Simulation summary

Pt (100)/InSe monolayer was studied in r2SCAN+rVV10 with HSE06 band edges (remark: this method failed a lab check: a barrier's change between two contacts, against spectra), where its Schottky barrier Φn equals 0.631 eV and its Schottky barrier Φp equals 1.781 eV.
Within r2SCAN with HSE06 band edges, OsB2 on ZnO(0001) (remark: this method failed its lab check) is found to have a Schottky barrier Φn of -0.54 eV and a Schottky barrier Φp of 3.04 eV.
TaSi2 on AlN(0001) was studied in r2SCAN with HSE06 band edges (remark: this method failed its lab check), where its Schottky barrier Φn equals 2.50 eV and its Schottky barrier Φp equals 3.11 eV.
a NiSi2 (110)/cubic LaAlO3 (110) stack was studied in r2SCAN+rVV10 with HSE06 band edges (remark: this method failed a lab check: a barrier's change between two metals on one substrate), where its Schottky barrier Φn equals 1.28 eV and its Schottky barrier Φp equals 3.59 eV.